DFT results

We ran LAK on r²SCAN geometries on a Zn atom (bonded to 4 O at 1.97 to 2.01 Å) in a-In-Zn-O (cation ratio In:Zn = 1:5) (pristine, quenched model 2) (remark: such values missed their lab check; a learned potential made the glass) and found that its quadrupole coupling C_Q of ⁶⁷Zn is -17.2 MHz.
When the breaking in water of the germanium–oxygen bond of Ge(OH)3-OGe(OH)3, a cluster mimicking GeO2, by NH2OH binding through its own oxygen (3 additional explicit H₂O, etchant at 1 mol L⁻¹, associative reaction path) is calculated with LC-ωPBE-D3(BJ)/SMD//B3LYP-D4 (remark: this method missed its lab check), the Gibbs energy barrier at 25 °C (largest rise from the reactants or any minimum reached first) is 57.7 kJ/mol and the log10 of the Eyring rate per bond in s⁻¹ (25 °C, 1 mol/L of etchant) is 2.7.
When the aqueous cleavage of the Si-N bond of Si(NHSiH3)3-NH2 (a cluster model of silicon nitride) by HF with H3O⁺ (3 further explicit waters, etchant at 1 mol/L, its parts already together, associative path) is calculated with ωB97M-V/C-PCM//B3LYP-D4 (remark: this method missed its lab check), the Gibbs energy of the product complex relative to the separated reactants (25 °C) is -116.1 kJ/mol.
We ran PBEsol ΔSCF on r²SCAN+rVV10 geometries on a surface Al atom (bonded to 3 O, and to C of the adsorbate; 0.4 Å above the adsorbate-free surface's top heavy atom) beside intact adsorbed hexafluorobutadiene on Al2O3(0001) (α phase, clean surface) (surface concentration Γ = 0.73 nm⁻²) (remark: its lab check passed, but had no case like this; its calibration, in a metal, may not carry over) and found that its core-level Al 2p3/2 binding energy (from the vacuum level of the adsorbate-free surface, calibrated to one measured line) is 77.55 eV.
We ran r2SCAN on a free-standing [110] NW (diameter 1.83 nm) of cubic rhodium aluminide (RhAl) (Pm-3m) (wire stoichiometry Al42Rh42, 84 atoms in the 1D unit cell, temperature 300 K, axial current flow) (remark: not checked against measurements; the k-mesh may miscount a channel) and found that its ballistic conductance is 10.4 G₀, its ballistic conductance per cross-sectional area is 0.306 ×10¹⁵ S/m², its ratio to the bulk's ballistic conductance per area is 0.744 and its ratio to the bulk's conductivity (at the same constant relaxation time) is 0.373.
We ran rev-vdW-DF2 on Hf in place of one Mo atom 4.6 Å below the Si-terminated hexagonal MoSi2(10-11) surface (remark: this method missed its lab check on pure metals) and found that its substitution energy (Hf taken from solid Hf, Mo returned to solid Mo) is 0.16 eV.
We ran r²SCAN+rVV10 on a capacitor at V = 0 (film: wurtzite AlN (0001), both electrodes: TiN (111) with Ti termination) (abrupt monodomain MFM stack, film of 16 cation layers, rs-TiN strained to its lattice, layers numbered from tail to head of P) (remark: not checked against measurements) and found that its out-of-plane polar cation-anion offset in cation plane 13 is 0.59 Å, its out-of-plane polar cation-anion offset in cation plane 14 is 0.59 Å, its out-of-plane polar cation-anion offset in cation plane 15 is 0.59 Å and its out-of-plane polar cation-anion offset in cation plane 16 is 0.63 Å.
When Ru in an interstitial position (Ru_i) in sinoite (disilicon dinitride oxide) is calculated with G0W0@r²SCAN + r²SCAN relaxation energies (remark: a lower state may be missing; less sure for a partly filled d or f shell; a charge may not be stable; an unsure finite-size correction; the carriers may be the host's own; the host's gap may be too narrow; not converged with the cell's size; not checked against measurements), the transition level above valence band (-2/-3) is 7.21 eV.
When decomposition of H2* to 2 H* on Al-terminated Al3Ti(110) is calculated with optB88-vdW//rev-vdW-DF2 (remark: the same calculation in rev-vdW-DF2 missed its lab check; DFT didn't follow the whole path), the activation barrier from the adsorbed reactant is 0.47 eV and the energy of the transition state relative to the gas-phase reactant is 0.41 eV.
When the TiSi(210) surface reaction SiBrCl2* → SiCl2* + Br* (Si-terminated slab, cell edges b < c < a) is calculated with rev-vdW-DF2, the Si-Br distance in the transition state (breaking bond) is 3.01 Å, the magnitude of the transition state's imaginary frequency (rigid slab) is 74 cm-1, the net Bader charge on the adsorbate in the transition state is -0.86 e and the zero-point correction to the forward barrier is -0.01 eV.
We ran ωB97X-D3(BJ) on the TS for the gas-phase reaction of MoOCl4 with HOSiH2OSiH2OH to give MoO(OSiH2OSiH2OH)Cl3 and HCl (singlet path; path: proton relay through the neighboring OH; second reactant: a molecular model of a pair of neighbouring silanols; surface modeled: silica) and found that its magnitude of the imaginary frequency is 290 cm-1 and its total Hirshfeld charge on the first reactant's atoms is -0.15 e.
When In interstitial in hydrogenated amorphous silicon carbonitride (a-SiCN:H, 39 at.% H) (energetically preferred site of each cell, arithmetic mean over cells) is calculated with HSE06 on r²SCAN geometries (remark: not checked against measurements; the glass is a bond-switching model; inside a band), the transition level above valence band (+3/+1) is -0.07 eV.
We ran PBEsol on zinc blende Al0.83Sc0.17N doped with 12.5% La on the cation sites (no applied stress, one SQS realization with cell contents Al34Sc8La6N48) (remark: not checked against measurements) and found that its energy relative to the wurtzite phase is 69.3 meV per formula unit.
We ran HSE06 on r²SCAN+rVV10 geometries on polar orthorhombic Pca2₁ Hf0.5Zr0.5O2 with Gd on an Hf site paired with a vacant O site at the 180° domain wall on (010) (with tetragonal displacements inverted across the wall and no slip of the polar layers, giving local Pbca order, alternating cation planes normal to c, defect associate of charge +1 occupying (0, 0, 0) and (0.25, -0.25, -0.25) in reduced coordinates of the nonpolar parent, 3-fold oxygen site, 53 Å² of wall per associate, wall motion taking oxygen across the cation plane) (remark: not checked against measurements; the defect partly reverses its neighbours; the defect changes its form as the wall passes; a layer can be half reversed, so the wall's places are only nominal; the defect's form is only metastable; a well on the path isn't counted; uncorrected for its images' field, which can attract the wall) and found that its barrier for the wall to step through the defect (easier direction) is 1.163 eV, its barrier for the wall to step through the defect (harder direction) is 1.321 eV, its highest overall climb for the wall to pass the defect (easier direction) is 1.365 eV and its highest overall climb for the wall to pass the defect (harder direction) is 1.613 eV.
We ran r²SCAN ΔSCF on a Pd–H defect pair (Pd_Si–H_i) in diamond cubic silicon (charge -1, atom: Si with 3 Si at 2.32 to 2.35 Å and 1 Pd at 2.37 Å, 2.1 Å from the defect) (remark: such values missed their lab check; the ground state's spin is unsure; one k-point can split like atoms by about 0.3 eV; the frozen core may make Si's shifts 10 to 20% too large) and found that its core-level Si 2p binding-energy shift (relative to the perfect crystal) is -0.77 eV, its initial-state part of the Si 2p shift (relative to the perfect crystal) is -0.66 eV and its final-state (screening) part of the Si 2p shift (relative to the perfect crystal) is -0.11 eV.
When the reaction AsH3(g) → AsH2* + H* (dissociative adsorption; AsH2 goes to the Ga atom and H to the As atom) at two top atoms that surface each other across a trough (bare Ga and bare As) on clean (110) surface of GaAs (1.35 nm² surface cell) is calculated with HSE06-D3(BJ)//r²SCAN+rVV10 (remark: not checked against measurements), the adsorption energy before reaction (negative if bound) is -0.84 eV and the reaction energy (from the separated reactants to the product) is -0.61 eV.